Simulation summary

## Fr2PI3Br2 in Cm
LDA+SOC results
remark: doubtful: it includes the strain energy of another functional's geometry
energy relative to the composition-weighted average of Fr2PBr5 and Fr2PI5 in their I4mm forms: 12.69 meV/atom